Formula  Symmetry  System  Theory  Remark  Result
CuAu-ordered AlGaAs2  P-4m2, #115  (112) surface  r²SCAN  -  ionization potential 5.41 eV
AlAuNi2  P4/mmm, #123  (221) surface, ISPIN = 1  r²SCAN  -  electron work function 4.67 eV
Co3NiO8  R-3m, #166  -  r2SCAN+U+rVV10  -  B_0 82 GPa
SnPd3Sc2  P-3m1, #164  -  r²SCAN  -  cell volume per atom 17.7 Å³ per atom
In2CdSeS3  Imm2, #44  (013) surface  r²SCAN  -  surface energy per unit area 0.47 J/m^2
CoV3  Pm-3n, #223  -  r²SCAN  -  cell volume per atom 12.3 Å³ per atom
BaTm2Te4  Pnma  (100) surface  r2SCAN+rVV10  -  surface energy per unit area 0.56 J/m^2
BiPd6Fe  Fm-3m, #225  -  r²SCAN  -  G-modulus 57 GPa; elastic modulus 153 GPa
Ta3Hf2Ge4  P2_1/c, #14  (100) surface  the study of adsorption in BEEF-vdW (on RPBE's structures)  -  Bayesian error estimate σ for the adsorption energy of hydrogen (BEEF-vdW) 0.13 eV
Ni4Ca3Ge4  Immm, #71  (107) surface, ISPIN = 1  r²SCAN  -  electron work function 3.84 eV
vacancy-ordered double perovskite Rb2HfCl6  Fm-3m  -  r2SCAN+rVV10  -  G-modulus 10 GPa; elastic modulus 25 GPa
SnHgAg2Te4  I-4, #82  (001) surface  r2SCAN+rVV10  -  surface energy per unit area 0.35 J/m^2
Li3TlCl6  C2/m  -  r²SCAN  -  density 3.35 g/cm3; E_hull (compound itself excluded from the hull) 8 meV/atom; cohesive energy 3.05 eV atom⁻¹
ArRh34S30  Pm-3m, #221  ISPIN = 1  r²SCAN  -  cell volume per atom 15.4 Å³ per atom
Zn2PtMn  Fm-3m, #225  -  r²SCAN  -  magnetic moment per atom 0.97 μB per atom
Cd2MgSe3  Imm2, #44  (010) surface  the study of adsorption in HSE06 (starting from r2SCAN+rVV10's structures)  -  oxygen adsorption energy calculated with the HSE06 hybrid functional 2.19 eV; sulfur adsorption energy calculated with the HSE06 hybrid functional 1.08 eV; E_ads(O) − E_ads(S) (HSE06) 1.10 eV
MnGe2Se4  R-3m, #166  -  r²SCAN  -  G-modulus 18 GPa; elastic modulus 46 GPa
Hf2NbTl  P4/mmm  -  r²SCAN  -  density 12.87 g/cm3; E_hull (compound itself excluded from the hull) -23 meV/atom; cohesive energy 5.36 eV atom⁻¹; D(E_F) 0.80 per eV per atom
Hf2UN4  Cmcm, #63  -  r²SCAN  without spin-orbit coupling  calculated E_g 0.11 eV
Hf3GeO8  I-42m, #121  -  r²SCAN  -  calculated E_g 5.17 eV
Pt2Au3  R-3m  -  r²SCAN  -  B_0 193 GPa
TaIr  Pmma  -  r²SCAN  -  density 19.55 g/cm3; E_hull (compound itself excluded from the hull) 10 meV/atom; cohesive energy 8.18 eV atom⁻¹; D(E_F) 0.71 per eV per atom
NiMnSi  Pnma, #62  -  r²SCAN  -  enthalpy of formation -0.53 eV atom⁻¹
C4O8N8Cl4  P2_1/c, #14  -  r2SCAN+rVV10  -  magnetic moment per atom 0.00 μB per atom